ordered Hf0.75Zr0.25O2 (space group I-42m), biaxially strained by +2% in the (001) plane, cell otherwise fixed; DFT (r2SCAN); electron band mass: 0.87 m₀
H2Ca2O3 (space group P-3m1), +0.8% uniaxial strain along [11-20]; HLE17; electron band mass: 0.61 m₀
C16H6Cl2N4 (space group P21/c), at 3 GPa; HSE06+D3(BJ); electron band mass: 1.74 m₀
cesium rubidium potassium iodide (CsRbK4I6) (space group C2/m); BEEF-vdW; electron band mass: 0.35 m₀